hexagonal YB2 (11-20) deposited on tetragonal ZnSnP2 (110) / r2SCAN+rVV10 (remark: this method failed a lab check: work of separation) / work of separation 2.18 J/m²
cubic Cs2PtCl6 (100) deposited on tetragonal AgInSe2 (110), lattice match 2 / r2SCAN+rVV10 / work of separation 0.231 J/m² / shortest film–substrate distance 2.63 Å / interface dipole -1.33 eV
monoclinic ZrSe3 (001) deposited on rhombohedral Y6WO12 (10-11) / r2SCAN+rVV10 / work of separation 0.565 J/m² / shortest film–substrate distance 1.80 Å / interface dipole 0.972 eV
tetragonal Ba2TiSi2O8 (100) deposited on orthorhombic AlInN2 (100) [wurtzite (11-20)] / r2SCAN+rVV10 / work of separation 1.64 J/m² / shortest film–substrate distance 1.72 Å / interface dipole -1.96 eV
cubic LiCl (100) deposited on orthorhombic Cs2Se3 (010) / r2SCAN+rVV10 / work of separation 0.277 J/m² / shortest film–substrate distance 2.67 Å / interface dipole 0.821 eV
Fm-3m ZrO2(110) on F-43m CdTe(110) / r2SCAN+rVV10 / work of separation 0.696 J/m² / shortest film–substrate distance 2.12 Å / interface dipole -1.41 eV
I4/mcm TiSb2(112) on P42/mnm ZnF2(101) / r2SCAN+rVV10 (remark: this method failed a lab check: work of separation) / work of separation 0.896 J/m²
hexagonal Mg (0001) deposited on rhombohedral RbSmO2 (0001) / r2SCAN+rVV10 (remark: this method failed a lab check: work of separation) / work of separation 0.223 J/m²